DFT results

| Formula | Space group | System | Functional | Remark | Result |
|---|---|---|---|---|---|
| TiHf₃O₈ | Immm, orthorhombic | - | PBE0 | - | K0 229 GPa |
| Ga₅ZnY | P4/mmm, tetragonal | Sn_Ga center (11-fold site), 1/20 substitution | r²SCAN+SOC | doubtful: it includes the strain energy of another functional's geometry | substitution energy 0.47 eV |
| PtCoFe₂ | I4̄m2, tetragonal | - | BEEF-vdW | doubtful: it includes the strain energy of another functional's geometry | E_form -0.06 eV atom⁻¹ |
| Hf3RhCo2Al3 | P-62m | (10-10) surface, 17.8 Å film | DFT-HSE06 | doubtful: it includes the strain energy of another functional's geometry | surface formation energy 2.33 J m⁻² |
| Ni₈P | I4/mmm, tetragonal | Pt_Ni center (next to 11 Ni and 1 P), 1/24 substitution | PET-OMat-S (machine-learned potential) | - | substitution energy -0.13 eV |
| NbTa₂ | I4/mmm, tetragonal | v_Nb⁰ center, in the niobium-rich limit, using a cell of 27 atoms | DFT-r2SCAN | - | formation energy E_f 3.27 eV |
| SnIn₄Mg₄ | I4/mmm, tetragonal | - | DFT-PBEsol | - | DOS within ~0.4 eV of EF 0.402 states/eV per atom |
| RuNb₂Ta₂ | C2/m, monoclinic | - | DFT-HSE06 | doubtful: it includes the strain energy of another functional's geometry | Nb₄Ru–Ta₄Ru mixing energy (R3̄m endmembers as reference) -56.94 meV per atom |
| Sc₄Y₂As₃Te₃ | P1̄, triclinic | - | r²SCAN+D3(BJ)-ATM+SOC | - | DOS within ~0.4 eV of EF 0.445 states/eV per atom |
| In3GaAl2Sb6 | P2 | Tl substituting for Al, 1 in 4 | rVV10 | - | calculated E_LUMO − E_HOMO 0.023 eV |
| Ag₂RhMg₃ | - | (101) slab, about 9 Å thick, orientation given in the ordered crystal's axes, with cadmium in place of the outermost silver | DFT-HSE06 | - | calculated Eg 0.00 eV |
| PdYAs | P31m, trigonal | v_Pd⁰ center, 27-site supercell, all Δμ = 0 relative to the elemental phases | MACE-MPA-0 (machine-learned potential) | - | formation energy E_f 1.06 eV |
| Si₃CSn₂(010) slab | Cm, monoclinic | 7.7 Å thick layer | DFT-HSE06 | doubtful: it includes the strain energy of another functional's geometry | surface formation energy 1.20 J m⁻² |
| NiGeO₃(112̄0) slab | R3̄, rhombohedral | 7.4 Å thick layer | DFT-HSE06 | - | calculated Eg 3.55 eV |
| V₃WTa₂C₆ | P1̄, triclinic | - | DFT-PBEsol | - | unit-cell edge length a 3.034 Å; b 5.208 Å; unit-cell edge length c 7.989 Å |
| HgLi₂HF₆ | C2/m, monoclinic | v_F⁰ center (next to 1 Hg and 2 Li), 30-site supercell, all Δμ = 0 relative to the elemental phases | r²SCAN+SOC | doubtful: it includes the strain energy of another functional's geometry | formation energy E_f 1.18 eV |
| GaCr₄W | F4̄3m, cubic | Pb_Ga center, 1/4 substitution | MS2 | doubtful: it includes the strain energy of another functional's geometry | substitution energy 2.00 eV |
| Al₄PdPt₃Ca₂ | P4̄m2, tetragonal | Ag_Pt center (4-fold site), 1/12 substitution | DFT-PBEsol | - | substitution energy 1.78 eV |
| SnGe₂Si₅ | Pmm2, orthorhombic | v_Si⁰ center (next to 2 Ge and 2 Si), 32-atom host supercell | DFT-PBEsol | - | calculated E_LUMO − E_HOMO 0.000 eV |
| CaPtAl | Pbcm | - | MACE-MPA-0 (machine-learned potential) | - | GH 30.88 GPa; E_Hill 80.37 GPa; VRH Poisson's ratio 0.301; longitudinal sound speed in the polycrystalline material 3.974 km/s; S-wave velocity of the polycrystalline material 2.119 km/s; Debye temperature from elastic constants 255.1 K |
| SnPb₃Se₄ | Pmn2₁, orthorhombic | Ge_Pb center (site 1 of 2), 1/12 substitution | DFT-PBEsol | - | substitution energy 0.74 eV |
| Bi4Sb2SeTe8 | Cm | - | SevenNet-0+D3(BJ) (machine-learned potential) | - | E_form -0.23 eV atom⁻¹ |
| Ni₄Nb₂TaHfSi₈ | I4mm, tetragonal | - | DFT-HSE06 | - | DOS within ~0.4 eV of EF 0.229 states/eV per atom; spin polarisation near the Fermi level -17.94 %; largest local magnetic moment (spin contribution) 0.577 μ_B |
| AgRbO₂ | Cmcm, orthorhombic | N_O center, 1/16 substitution | vdW-DF-C09 | - | net spin magnetisation per cell 1 μ_B; largest local magnetic moment (spin contribution) 0.771 μ_B |